Fe3MoAl2 (P3m1) | DFT (LDA) | calculated bandgap 0.0 eV
As1 Au1 Pd5 (P4/mmm, tetragonal) | SevenNet-0 (machine-learned potential) | arithmetic mean of the Voigt and Reuss shear moduli 32.54 GPa | Hill-averaged Young's modulus 90.60 GPa | c11 177.5 GPa | c12 114.5 GPa | c13 125.2 GPa | c33 175.2 GPa
Bi2 Ca1 Mg2 (P-3m1, trigonal), +1.5% (0001) biaxial strain | DFT-PBEsol (remark: without LO-TO splitting) | highest-frequency Γ mode without LO–TO splitting 229 cm-1
Bi3 Cs3 S1 Se3 Te2 (Cm, monoclinic) | rMS-RPBEl | calculated bandgap 1.1 eV
Na1 P1 Zn1 (P-6m2, hexagonal) | DSH | calculated direct band gap 1.698 eV
H4 K1 Pt2 Rb3 (P-4m2, tetragonal), -2.4% strain along [100], no Poisson relaxation | DFT-PBEsol | E_strain 1.638 meV/atom | applied uniaxial stress (σ > 0 for tension) -0.885 GPa
Mo2Si3C5 (R3m) | HISS | average DOS within approximately ±0.2 eV of the Fermi level 0.213 states/eV per atom
BeCd2O3 (Imm2), on the lattice of BeZn2O3 | DFT-HSE06 | calculated direct band gap 2.295 eV